crystal & symmetry & system & functional & remark & result \\
\hline
monoclinic hafnium dioxide & P2_1/c, #14 & H at an interstitial site neighboring a W substitutional on Hf, overall spin moment 1 μB when the defect charge is -2, 0 μB when it is -3 & HISS & such barriers missed their lab check, and real ones can be far lower & classical barrier to electron trapping by the defect in charge state -2, from configuration-coordinate curves 0.04 eV; ΔEb for e⁻ capture (Marcus), initial charge state -2 0.04 eV \\
alpha-quartz silicon dioxide & - & Cu at an interstitial site neighboring a Sn substitutional on Si, defect charge 0, electron spin 1/2, point symmetry ~C1 & r2SCAN on HSE06 geometries & this charge is never the stable one & net spin magnetization summed over all Cu sites 0.03 electrons; net spin magnetization summed over all O sites 0.52 electrons; net spin magnetization summed over all Si sites 0.01 electrons; net spin magnetization summed over all Sn sites 0.44 electrons \\